* orthorhombic scandium telluride Sc<sub>3</sub>Te (Cmcm): r2SCAN formation energy per atom -0.68 eV atom⁻¹
* (Ga<sub>0.9375</sub>Dy<sub>0.0625</sub>)<sub>2</sub>O<sub>3</sub> (C2/m), configurationally random alloy: r2SCAN formation energy per atom -2.17 eV atom⁻¹
* orthorhombic scandium aluminum nitride ScAlN<sub>2</sub> (Pmc2<sub>1</sub>): r2SCAN formation energy per atom -1.71 eV atom⁻¹
* Ti(Te<sub>0.2425</sub>S<sub>0.7575</sub>)<sub>2</sub> (P-3m1), configurationally random alloy: r²SCAN+rVV10 formation energy per atom -1.34 eV atom⁻¹